First-principles data

According to rev-vdW-DF2, VFeN₂Cl₂ [P-6m2] has a mass per unit volume of 3.722 g/cm^3, an average nearest-neighbor distance of 2.045 Å, an a of 3.172 Å, a unit-cell edge length c of 10.53 Å and an average distance from the Fe site to its 6 nearest neighbors of 2.415 Å. According to PBE+D3(BJ), CdSiN₂ [P-6m2] has an atomic volume of 14.3 Å³/atom. At the PBEsol level, GaAlN2 [P3m1] (remark: without LO-TO splitting) shows a highest optical phonon frequency at Γ of 767 cm⁻¹. At the PET-OMAD-S+D3(BJ) (machine-learned potential) level, selenium(IV) fluoride [P2₁2₁2₁] shows an atomic volume of 15.9 Å³/atom. According to r2SCAN, MnSeO3F [P21/c] has a magnetic moment per atom of 0.67 Bohr magnetons per atom. At the PBE+D3(BJ) level, BiSbSe₃ [R3m] ((0001)-plane biaxial strain: +1%) shows a lowest optical phonon frequency at Γ (imaginary shown as negative) of 48.05 cm⁻¹. According to PBE+U, Gd5Re2B2C5 [Cmmm] has a magnetic moment per atom of 2.53 Bohr magnetons per atom. At the PBE level, Ag₆SiMoO₈ [R3] ((10-10)-plane biaxial strain: +2.25%) shows a CBM effective mass of 0.57 m_e. According to PBE, BVO₄ [I-4] (external pressure of 6 GPa) has a harmonic mean of the directional hole effective masses of 2.800 m_e. At the vdW-DF level, TaMoSe4 [P-3m1] shows a N(E) within ~0.4 eV of E_F of 0.351 states/eV per atom. At the PET-MAD-S 1.6+D3(BJ) (machine-learned potential) level, SiPBr [Ima2] (remark: doubtful: it relaxed to a cell whose proportions differ from the given one's by over 8%) shows a formation energy from the elements of -0.14 eV per atom. According to PBEsol, ordered AlP₀.₅Sb₀.₅ [R3m] ((0001)-plane biaxial strain: -1%) has a calculated lowest direct band-gap energy E_dir of 0.397 eV.